Task: estimate the DFT (r2SCAN) result for Sn substituting for Bi (6-fold site) in pilsenite (Bi4Te3) (R-3m) (1 in 16).
Answer: lattice constant a 4.447 Å, lattice constant c 43.79 Å, mean distance from the doped site to its 6 nearest neighbours 3.179 Å and change in volume per atom -0.633 %

Q: What does DFT (r2SCAN) give for the Ir_Co defect (8-fold site) in Co4Ga3Ge (P4/mmm) (1 of 16 replaced)?
A: The density of states within about 0.4 eV of the Fermi level is 0.388 states/eV per atom, the net spin moment of the cell is 8.733 μB and the largest spin moment on one atom is 0.847 μB.

Q: What does DFT-PBEsol give for a two-dimensional structure of HfVS2TeSe?
A: The work function is 5.22 eV.

Task: estimate the DFT-PBEsol result for a (1 0 0)-oriented surface of YMoN3 (Ama2) (7.4 Å slab).
Answer: ionization energy 4.50 eV

Q: What does DFT (r2SCAN) give for the (100) surface of Z-phase TaCrN (P4/nmm) (12.0 Å film)?
A: The work function is 4.26 eV.

Q: What does DFT (r2SCAN) give for a (100) slab of TiCo4Ge6 (≈9-Å-thick layer, indices in the ordered crystal's lattice basis) (remark: doubtful)?
A: The work function is 4.51 eV.

Q: What does DFT (r2SCAN) give for the Si_Al defect (next to 4 Al and 8 Ta) in Ta5Al3 (Cmmm) (1 of 12 replaced)?
A: The substitution energy is -0.13 eV.

Task: estimate the DFT (r2SCAN) result for the neutral Pd_Au defect in Pd7Au2 (P-31m) (27-atom simulation cell).
Answer: density of states within about 0.4 eV of the Fermi level 1.458 states/eV per atom

Q: What does rVV10 give for ScBi2SbTe6 (Pm)?
A: The lowest optical phonon at the zone centre (negative if imaginary) is 38.22 cm⁻¹.

Task: estimate the TASK result for a (11-20)-oriented surface of NiSiP2 (P3m1) (6.9 Å slab).
Answer: density of states within about 0.2 eV of the Fermi level 0.485 states/eV per atom

Task: estimate the DFT-PBEsol result for a (1 0 0)-oriented surface of AuAsTe (P21/c) (12.3 Å slab).
Answer: mean distance to the nearest neighbour 2.618 Å, distance between the film's outermost nuclei 9.895 Å and shortest distance between two atoms 2.566 Å

Task: estimate the hybrid DFT (HSE06) result for the O_Cl defect (next to 1 Mg and 2 Mn) in a sheet of Mg2MnCl6 (1 of 18 replaced).
Answer: computed widest gap near the Fermi level 3.067 eV, computed gap between filled and empty levels 1.287 eV, net spin moment of the cell 14 μB and largest spin moment on one atom 4.605 μB

Task: estimate the DFT (r2SCAN) result for LaRhAgGa2 (P4/nmm).
Answer: volume 20.0 Å³/atom

Task: estimate the hybrid DFT (HSE06) result for the neutral V_I defect (next to 2 Ge) in Cs2GeI4 (I4/mmm) (supercell size: 35 atoms, reference: pure elements) (remark: doubtful: it includes the strain energy of another functional's geometry).
Answer: defect formation energy 2.12 eV

Q: What does DFT-PBEsol give for the (010) surface of PtCu2Al (C2/m) (8.3 Å film)?
A: The work function is 4.49 eV.

Task: estimate the DFT (r2SCAN) result for SrCaScAgTe4 (P2/m).
Answer: volume 30.8 Å³/atom